[scalar-relativistic PBE0] free pair of neutral manganese and gold atoms, lowest state found, E(AB) − E(A) − E(B) (remark: not checked against measurements): pair potential V(r) at r = 1.3 Å = 42.63 eV, pair potential V(r) at r = 1.4 Å = 27.59 eV, pair potential V(r) at r = 1.5 Å = 17.88 eV, pair potential V(r) at r = 1.6 Å = 10.81 eV, pair potential V(r) at r = 1.8 Å = 2.990 eV, pair potential V(r) at r = 2 Å = -0.367 eV
[PBEsol + Boltzmann transport with a constant mean free path] YCu₂Ge₂ (space group I4/mmm), DFT-r2SCAN optimised crystal structure (remark: the same calculation in r2SCAN missed its lab check): 1/(e·abs(mean RH)) at 295 K = 1.82 ×10²² cm⁻³, Hall mobility per nanometre of carrier mean free path (T = 295 K) = 2.03 cm2/V·s
[r2SCAN meta-GGA] a-InGaZnO₄ (cooling rate 270 K/ps), In atom (bonded to 5 O; to 6 O without the defect; 2.54 Å from the defect) at an O vacancy holding one H (charge +1; as H on metal; the missing O was bonded to 2 In and 2 Ga; nearest metals Ga at 1.8 Å, In at 2.1 Å, Ga at 2.3 Å, In at 2.5 Å and In at 3.6 Å) (remark: not checked against measurements; a learned potential made the glass; without the cell's charged background, about 0.2 eV higher per unit of positive charge; with the core hole its sign may differ): In 1s BE shift (initial state only) vs. mean In BE of the defect-free film = 0.62 eV, initial-state ΔBE(In 1s) vs. the same atom without the defect = 0.29 eV
[r2SCAN+rVV10] Ru(0001) surface with a (2×2) quarter-monolayer oxygen overlayer at hcp sites and 23.8 subsequently adsorbed fluorine atoms per nm², surface area of 1.01 nm² per cell (remark: a rebuilt layer, which a real surface needn't reach): number of back bonds broken in the simulation cell = 38
[B2GP-PLYP-D3(BJ)//ωB97X-D3(BJ)] gas-phase dissociative electron attachment e⁻ + Zr(NMe2)(OH)2 → Zr(OH)2 + NMe2⁻ (remark: not checked against measurements; a ground state's spin is unsure): minimum energy thermochemically required for the reaction at 0 K = 3.67 eV
[transition-state theory on rev-vdW-DF2//r2SCAN+rVV10] clean Mo(110), pivalic acid adsorbed, 10 Pa gas pressure, 1.12 nm² cell (remark: this method missed its lab check on desorption): log10(θ) at adsorption-desorption equilibrium for the intact molecule, 250 °C, reactions ignored = 0.0
[r2SCAN meta-GGA] wurtzite aluminium nitride (space group P6₃mc), C(N), q = -1 (remark: such values missed their lab check): initial-state N 1s core-level shift (CLS) in binding energy vs. pristine bulk, mean over 10 atoms 3.1 Å from the defect centre = -0.59 eV
[transition-state theory on optB88-vdW//r2SCAN+rVV10] amorphous SiO₂ surface bearing 4.1 OH groups per nm², reaction [C4H9O3P]H* + RuCp2 → [C4H9O3P]Ru(C5H5)* + CpH (RuCp2 = bis(cyclopentadienyl)ruthenium) at a full inhibitor layer of butylphosphonic acid (bound by BuPO3H2 + OH* → PC4H10O3* + H2O; 3.4 per nm²), less one molecule per cell,, 10 Pa gas pressure, 1.45 nm² cell (remark: not checked against measurements; one patch of a glass that a learned potential made; the slab has a lower form; with estimated vibrations): Arrhenius activation energy of the reaction from the adsorbed state at 250 °C = 1.96 eV, log10 of the first-order rate constant for reaction of the adsorbed species, in s⁻¹, at 250 °C = -7.3, log10(k_−1/s⁻¹) for the reverse step at 250 °C = 1.2, Ea for desorption of the gaseous product (Arrhenius, 250 °C) = 1.73 eV, base-10 logarithm of the product desorption rate constant in s⁻¹ at 250 °C = 1.3, log10 of the reactive sticking coefficient at 250 °C = -12.7
[r2SCAN meta-GGA] beta-Ga2O3 (space group C2/m), vacancy of O next to a vacancy of O, on the O site with 3 Ga neighbours at a mean 1.91 Å and the O site with 3 Ga neighbours at a mean 1.87 Å, net spin 1 μB at charge +1 and 0 μB at charge 0, in a metastable form at charge 0 (remark: one charge is never the lowest (negative U); the host also self-traps holes; such barriers missed their lab check, and real ones can be far lower): ΔEb for hole capture, q = 0 (classical, from potential energy curves along the configuration coordinate) = 0.54 eV, Marcus hole-capture barrier, q = 0 = 0.40 eV
[RPBE on r2SCAN+rVV10 geometries] single Ca atom on freestanding pristine hexagonal bilayer SiO₂ (remark: the same calculation in r2SCAN+rVV10 missed its lab check): Eb at the lowest-energy site, relative to the free atom (positive = bound) = -0.53 eV, transition-state energy relative to the isolated atom, for passage through the sheet = 2.27 eV
[RPBE//r2SCAN+rVV10] ZnF₂(110) slab, reaction Zn(acac)* + F* + Sn(acac)2(g) → Zn(acac)2* + SnF(acac)(g) at a top Zn atom (originally bonded to 5 F), surface area of 1.65 nm² per cell (remark: not checked against measurements; a state may be metastable; crowded by its periodic images): ΔE_rxn for the ligand-uptake step = 1.26 eV
[DFT-LDA] Mg-substituted polar orthorhombic Hf₀.₅Zr₀.₅O₂ with Mg on 3.12% of cation sites and 1.56% of the O sites vacant to compensate it, (111) layer biaxially strained by +1%, one Zr₁₆Hf₁₅MgO₆₃ quasirandom cell, no configurational averaging (remark: not checked against measurements): a-axis lattice parameter = 5.211 angstrom, unit-cell dimension along the b axis = 5.022 angstrom, unit-cell edge c = 5.037 angstrom
[r2SCAN+rVV10] hydroxylated monoclinic HfO2(-111), with 2.3 terminal OH and 2.3 bridging OH per nm², O atom (in C2H6HfO2; bonded to C and Hf) of the adsorbed product of the step O-H* + O-Hf(OMe)3* → (O)2Hf(OMe)2* + MeOH (earlier: Hf(OMe)4 monomer binds at O-H and loses OMe as MeOH), coverage 0.76 per nm² (remark: the product may have lower forms): bond length d(O-C) = 1.40 angstrom, bond length d(O-Hf) = 1.91 angstrom, Δz above the uppermost heavy atom of the adsorbate-free surface = 2.3 angstrom
[scalar-relativistic r2SCAN] free pair of neutral lithium and silver atoms, lowest state found, E(AB) − E(A) − E(B) (remark: not checked against measurements): pair potential V(r) at r = 0.35 Å = 832.9 eV, pair potential V(r) at r = 0.4 Å = 584.2 eV, pair potential V(r) at r = 0.45 Å = 420.3 eV, pair potential V(r) at r = 0.5 Å = 310.0 eV, pair potential V(r) at r = 0.6 Å = 179.9 eV, pair potential V(r) at r = 0.7 Å = 110.3 eV
[ωB97M-V//PBE0-D3(BJ)] gas-phase reaction W((CH3)3CN)2(N(CH3)2)2 → W((CH3)3CN)2(CH3NCH2) + HN(CH3)2 (remark: not checked against measurements; a species has a lower, rearranged form): reaction enthalpy at 298 K = 270.0 kJ mol⁻¹
[rev-vdW-DF2] reaction Co(CH3CH(CH2)NC(CH3)NCH(CH3)CH3)(iPr-amd)* → Co(iPr-amd)* + CH3CH(CH2)NC(CH3)NCH(CH3)CH3* on Co/Si-terminated CoSi(100), iPr-amd: N,N'-diisopropylacetamidinate (remark: this method puts whole depositions too far uphill): surface reaction energy ΔE, each adsorbate in its own cell = -0.63 eV